Calculations on subsurface F_i in Ru(0001) (6 F adatoms per cell (10.5 nm⁻²), the most weakly bound one moved to its preferred site between 2.15 and 4.3 Å deep while the rest remain adsorbed) with BEEF-vdW on rescaled rev-vdW-DF2 geometries (remark: the same calculation in rev-vdW-DF2 missed its lab check on pure metals) yield an energy relative to F on the surface of 5.66 eV.

Calculations on the reaction RuEt(CO)2* + H2 → RuH(CO)2* + C2H6 on methylated amorphous SiO2 (a model of SiOCH), with 2.8 Si-CH3 and 1.4 OH per nm², carrying the product of O-H* + RuCpEt(CO)2 → O-RuEt(CO)2* + CpH (1.45 nm² cell, gas at 10 Pa) with transition-state theory on HSE06-D3(BJ)//r²SCAN+rVV10 (remark: not checked against measurements; one patch of a glass that a learned potential made; the adsorbed molecule has a nearly broken bond; the slab may have a lower form) yield a Arrhenius activation energy of the reaction from the adsorbed state (250 °C) of 0.11 eV and a log10 of the rate constant of the reaction from the adsorbed state in s⁻¹ (250 °C) of 11.4.

With HSE06 + transition-state theory with a kT/h prefactor, we obtain for a Si dangling bond (backed by two C and one N) near the interface of nitrided SiO2 on 4H-SiC(11-20) (0.6 Å into the 4H-SiC from interface 2, total charge 0, reaction: Si-H + HF → Si-F + H2) (remark: one path at one site in one model; not checked against measurements) a log10 of the zero-point-corrected forward rate per second (at 125 °C) of -3.2, a log10 of the zero-point-corrected forward rate per second (at 400 °C) of 3.6, a log10 of the zero-point-corrected reverse rate per second (at 125 °C) of -11.7 and a log10 of the zero-point-corrected reverse rate per second (at 400 °C) of -1.4.

Calculations on the reaction Mo(C6H6)2 → C12H11Mo* + H* (by C-H scission) at a full inhibitor layer of aniline (bound by aniline → C6H6N* + ½ H2; 2.0 per nm²), less one molecule per cell, on clean W(110) surface (surface cell area 1.48 nm², p = 10 Pa) with transition-state theory on rev-vdW-DF2//r²SCAN+rVV10 (remark: not checked against measurements; an unconfirmed saddle; with estimated vibrations) yield a Arrhenius activation energy of the reaction from the adsorbed state (250 °C) of 0.08 eV, a log10 of the rate constant of the reaction from the adsorbed state in s⁻¹ (250 °C) of 12.4 and a log10 of the reverse rate constant in s⁻¹ (250 °C) of 4.4.

Calculations on the molybdenum (111) surface with adsorbed NH (simulation cell of 1.2 nm² in the surface plane) with r²SCAN+rVV10//rev-vdW-DF2 (remark: the surface itself rearranges) yield a mean formation energy per adsorbate (9.2 per nm², against NH3(g) and H2(g)) of -0.85 eV, a mean formation energy per adsorbate (11.6 per nm², against NH3(g) and H2(g)) of -0.76 eV, a mean formation energy per adsorbate (12.5 per nm², against NH3(g) and H2(g)) of -0.65 eV, a mean formation energy per adsorbate (17.5 per nm², against NH3(g) and H2(g)) of -0.24 eV and a mean formation energy per adsorbate (19.1 per nm², against NH3(g) and H2(g)) of -0.11 eV.

Calculations on the reaction O-[C5H13O2Si]* + Hf(NMe2)4 → O-Hf(NMe2)3* + [C5H13O2Si]NMe2 (Hf(NMe2)4 = tetrakis(dimethylamido)hafnium) at a full inhibitor layer of trimethoxy(propyl)silane (bound by Si(nPr)(OMe)3 + H* → SiC5H13O2* + CH4O; 1.6 per nm²), less one molecule per cell, on amorphous Ta2O5 with 4.7 OH/nm² (lateral cell area: 1.27 nm²) with r²SCAN+rVV10 (remark: not checked against measurements; from a constrained structure, not a true saddle; one patch of a glass that a learned potential made; other bonds change too; the slab has a lower form) yield a transition-state energy (relative to the separated reactants) of 0.33 eV.

With optB88-vdW//rev-vdW-DF2, we obtain for BHN(C(CH3)(NCH3))(CH3)* → BN(C(CH3)(NCH3))(CH3)* + H* on the Ni(111) surface (remark: not checked against measurements) a reaction energy (each species adsorbed separately) of -0.38 eV.

With rev-vdW-DF2, we obtain for subsurface H_i beneath Al/Rh-terminated RhAl(110) (1.3 H atoms/nm², lowest-energy site 2.15–4.3 Å below the surface) a height of H above the clean surface's top atoms of -2.98 Å, a distance from H to the nearest Rh of 1.64 Å, a distance from H to the nearest Al of 1.95 Å and a Bader charge of H of -0.38 e.